Calculated properties

Y2IrNi (space group P4/mmm), Ag substituting for Ni, 1 in 8
functional: GGA-PBEsol
average DOS within approximately ±0.4 eV of the Fermi level: 0.546 states/eV per atom

Mg6PtGa2 (space group P-62m), Cu substituting for Pt, 25% Cu
functional: r²SCAN
average DOS within approximately ±0.4 eV of the Fermi level: 0.325 states/eV per atom

Ga6AlAsSb6 (space group R3m), neutral arsenic self-interstitial (As(i)), 42-atom cell
functional: GGA-PBEsol
average DOS within approximately ±0.4 eV of the Fermi level: 0.139 states/eV per atom

Pd6CuGa5 (space group P2/m)
functional: r²SCAN
average DOS within approximately ±0.4 eV of the Fermi level: 0.376 states/eV per atom

Ag4Cu3Al (space group R3m), gold dopant on a silver site (Au(Ag)) (site 1 of 4), 1 in 16
functional: r²SCAN
average DOS within approximately ±0.4 eV of the Fermi level: 0.272 states/eV per atom

Ba5TaN4F2 (space group Amm2)
functional: r²SCAN
average DOS within approximately ±0.4 eV of the Fermi level: 0.196 states/eV per atom

AlB2-type ScB2 (space group P6/mmm), Ga substituting for Sc, 12.5% Ga
functional: LDA
average DOS within approximately ±0.4 eV of the Fermi level: 0.298 states/eV per atom

L12 TiPt3 (space group Pm-3m), indium dopant on a platinum site (In(Pt)), 16.7% In
functional: HSE
remark: doubtful: the average over energy may be far from the value at the Fermi level itself, and can even change the other way
average DOS within approximately ±0.4 eV of the Fermi level: 0.632 states/eV per atom

GdSnO (space group P4/nmm)
functional: PBEsol+D3(BJ)+U+SOC
remark: doubtful
average DOS within approximately ±0.4 eV of the Fermi level: 0.249 states/eV per atom

YCuIn (space group P31m), gold dopant on a copper site (Au(Cu)) (next to 3 In and 6 Y), 1 in 9
functional: GGA-PBEsol
average DOS within approximately ±0.4 eV of the Fermi level: 0.458 states/eV per atom

Co2Al5 (space group P63/mmc), manganese dopant on a cobalt site (Mn(Co)) (6-fold site), 1 in 8
functional: AM05
average DOS within approximately ±0.4 eV of the Fermi level: 0.404 states/eV per atom
spin polarisation in the vicinity of the Fermi level: -9.34 %
total magnetic moment per cell: 1.256 μB
highest spin magnetic moment among all atomic sites: 0.943 μB

Ta2WRu9 (space group P4/mmm), neutral Ta-on-W antisite, 48-atom cell
functional: r²SCAN
average DOS within approximately ±0.4 eV of the Fermi level: 1.014 states/eV per atom

Mg2YSnN (space group P4/mmm), neutral vacant yttrium site (Va(Y)), 30-atom cell
functional: AM05
average DOS within approximately ±0.4 eV of the Fermi level: 0.306 states/eV per atom

YSc2ZrSb2 (space group I4mm), niobium dopant on a zirconium site (Nb(Zr)), 1 in 5
functional: r²SCAN-L
average DOS within approximately ±0.4 eV of the Fermi level: 1.020 states/eV per atom

MnFe3Co3Pt (space group P4mm), copper dopant on a manganese site (Cu(Mn)), 1 in 4
functional: GGA-PBEsol
remark: not the ground state
average DOS within approximately ±0.4 eV of the Fermi level: 1.253 states/eV per atom
spin polarisation in the vicinity of the Fermi level: -10.90 %
total magnetic moment per cell: 58.41 μB
highest spin magnetic moment among all atomic sites: 2.913 μB

CrPd6Zn (space group Pmmm), Ni substituting for Zn, 1 in 4
functional: GGA-PBEsol
average DOS within approximately ±0.4 eV of the Fermi level: 1.124 states/eV per atom
spin polarisation in the vicinity of the Fermi level: -5.16 %
total magnetic moment per cell: 0.898 μB
highest spin magnetic moment among all atomic sites: 2.808 μB

ScTi2Al4 (space group I4/mmm)
functional: TASK
average DOS within approximately ±0.4 eV of the Fermi level: 0.727 states/eV per atom

Au8MgIn15 (space group F-43m)
functional: GGA-PBEsol
remark: doubtful
average DOS within approximately ±0.4 eV of the Fermi level: 0.314 states/eV per atom

Y3PdAl5 (space group P31m), neutral Y-on-Al antisite (9-fold site), 27-atom cell
functional: vdW-DF2
average DOS within approximately ±0.4 eV of the Fermi level: 0.480 states/eV per atom

Ti3Ag2 (space group I4/mmm)
functional: r²SCAN
average DOS within approximately ±0.4 eV of the Fermi level: 1.035 states/eV per atom

Ti3AlCN MAX phase (space group P-3m1)
functional: LDA
average DOS within approximately ±0.4 eV of the Fermi level: 0.419 states/eV per atom

NiAg2Cu5 (space group Pmmm)
functional: r²SCAN+rVV10
average DOS within approximately ±0.4 eV of the Fermi level: 0.411 states/eV per atom

Zr2NiGe2 (space group C2/m), palladium dopant on a nickel site (Pd(Ni)), 1 in 6
functional: optPBE-vdW
average DOS within approximately ±0.4 eV of the Fermi level: 0.536 states/eV per atom

Ti3Ta2Al2C3 (space group R3m), neutral Ti vacancy (site 2 of 3), 40-atom cell
functional: r²SCAN+SOC
average DOS within approximately ±0.4 eV of the Fermi level: 0.333 states/eV per atom